Si(100)-(2×1) with the dangling bond of every dimer atom saturated by one H, S atom (bonded to 2 Si of the surface) of adsorbed atomic S, 0.85 nm⁻² coverage / r2SCAN+rVV10 (remark: a bond of the surface opens) / adsorbate–surface S–Si bond length: 2.16 angstrom / Δz above the uppermost heavy atom of the adsorbate-free surface: 1.4 angstrom